Cd1 Se4 Tl2 Zr1 (space group I-42m, #121) | r²SCAN+rVV10 | ΔEf -0.89 eV atom⁻¹
A15 Ti3Hg (space group Pm-3n) | GGA-PBE | ΔEf -0.12 eV atom⁻¹
LuFe2B2 (space group I4/mmm) | r²SCAN | ΔEf -0.42 eV atom⁻¹
Ge3 Hg6 Se11 (space group P1, #1) | r²SCAN | ΔEf -0.24 eV atom⁻¹
Ba1 Cl6 Hf1 (space group P-31c, #163) | r²SCAN+rVV10 | ΔEf -2.46 eV atom⁻¹
Rb5I3BrCl (space group R3m) | r²SCAN+rVV10 | ΔEf -1.87 eV atom⁻¹
Cr1 Rb2 Se3 Tl1 (space group Ama2, #40) | GGA-PBE | ΔEf -0.74 eV atom⁻¹
B8 N4 O7 Sr1 (space group C2, #5) | r²SCAN | ΔEf -2.18 eV atom⁻¹
CsCu4Se4 (space group I4/m) | r²SCAN | ΔEf -0.41 eV atom⁻¹
Co1 F4 K1 (space group Cmc21, #36) | r²SCAN+U | ΔEf -2.50 eV atom⁻¹
V2B2O5 (space group P-1) | r²SCAN+U | ΔEf -2.45 eV atom⁻¹
Bi2 Hg1 Na2 Pt1 (space group Pmc21, #26), spin polarisation off | r²SCAN | ΔEf -0.32 eV atom⁻¹
Cd1 F5 Fe1 (space group Immm, #71) | r²SCAN | ΔEf -2.52 eV atom⁻¹
In1 Pt2 Zr1 (space group Fm-3m, #225) | GGA-PBE | ΔEf -0.81 eV atom⁻¹
O4 Ta1 Ti1 (space group C2, #5) | r²SCAN+U | ΔEf -3.21 eV atom⁻¹
C1 Cu1 Zr2 (space group P63/mmc, #194) | r²SCAN | ΔEf -0.45 eV atom⁻¹
Cu5 S4 Y1 (space group P2/m, #10) | GGA-PBE | ΔEf -0.63 eV atom⁻¹
RbCaSb (space group P4/nmm) | HSE | ΔEf -0.91 eV atom⁻¹
cubic disodium tungstate | HSE | ΔEf -2.16 eV atom⁻¹ [experiment: formation enthalpy = -1547 kJ/mol (cubic, 298 K)]
potassium hexabromoosmate(IV) (space group I4/mmm, #139) | r²SCAN+rVV10 | ΔEf -1.04 eV atom⁻¹
VSiO3 (space group R-3) | r²SCAN+U | ΔEf -2.65 eV atom⁻¹
Cs1 Fe1 Te3 Zn1 (space group Pmm2, #25) | r²SCAN+rVV10 | ΔEf -0.53 eV atom⁻¹
Mn2 Ni1 Pd7 (space group Cmmm, #65) | GGA-PBE | ΔEf -0.15 eV atom⁻¹
Ga1 Tc1 Ti2 (space group F-43m, #216) | r²SCAN | ΔEf -0.38 eV atom⁻¹